Cu3Au-type Ir3Nb (311) surface, 5.9 Å thick film by DFT (PBEsol) → specific surface energy 3.63 J m⁻²
Fe2HfB2 (I4/mmm), neutral O in an interstitial position (O_i), supercell size: 40 atoms by r2SCAN meta-GGA → density of states N(E) averaged over approximately EF ± 0.4 eV 0.439 states/eV per atom, spin polarisation in the vicinity of the Fermi level -8.05 %, net μ_spin per cell 1.355 Bohr magnetons, maximum spin magnetic moment on a single atom 1.980 Bohr magnetons
RhPt2 (I41/amd), (101) surface, 7.6 Å film by DFT (PBEsol) → calculated electronic band gap 0.00 eV
InPtMg (110) surface (F-43m), 13.4 Å thick film by PET-OMat-S (machine-learned potential) → specific surface energy 0.78 J m⁻²